DFT results

crystal; symmetry; functional; result
HfPd2Ge; #63; r²SCAN; "interband ε2 (0.5 eV) 34; interband ε2 (0.75 eV) 20; interband ε2 (1 eV) 9.6; interband ε2 (1.25 eV) 13; interband ε2 (1.5 eV) 23; interband ε2 (2 eV) 19"
SnNb3P6O24; #146; r²SCAN; "hole mass (in the ab plane) 16 m_e; hole mass (along c) 7.4 m_e"